compound	symmetry	case	theory	remark	surface energy [J/m²]
Li2Ag4Te3	P21/c, monoclinic	(10-2) slab	r2SCAN+D4	-	0.35
Na5Mn2AlF12	P21/c, monoclinic	(12-2) slab	r2SCAN+U	-	0.56
Sc10Ti4N15	C2/m, monoclinic	(101) slab	r2SCAN meta-GGA	-	1.22
LuMg2S3	P-3m1, trigonal	(10-11) slab	r2SCAN+rVV10	-	0.80
PaCoGe	F-43m, cubic	(210) slab, no spin	r2SCAN meta-GGA	may be polar	1.63
Be7SiN6	P-4m2, tetragonal	(116) slab	r2SCAN meta-GGA	-	1.99
LiCo2Si	Fm-3m, cubic	(110) slab, no spin	r2SCAN meta-GGA	-	2.27
Be2Mn2Al3Ir5Se16	P2/m, monoclinic	(001) slab	r2SCAN meta-GGA	may be polar	0.78
YSi8O	R-3m	(0001) surface	r2SCAN meta-GGA	-	1.07
Sc2TcBe	Fm-3m	(100) surface	r2SCAN meta-GGA	-	1.36
V2Mo2C3	I4/mmm, tetragonal	(001) slab	r2SCAN meta-GGA	-	1.96
anti-rutile dititanium nitride	-	(111) slab	r2SCAN meta-GGA	-	2.49